First-principles data

| Formula | Symmetry | Functional | Result |
|---|---|---|---|
| YScAl2N4 (yttrium scandium aluminum nitride) | #123 | rVV10 | volume 11.4 Å³/atom |
| Zr-Rh-Zn compound Zr2RhZn | #225 | PET-OMAD-S (machine-learned potential) | bulk modulus 137 GPa |
| NbMoIr2Al4 | P-4m2 | LDA | theoretical band-gap energy 0.00 eV |
| Au-In-Sn compound Au2InSn3 | #115 | LDA | volume 24.0 Å³/atom |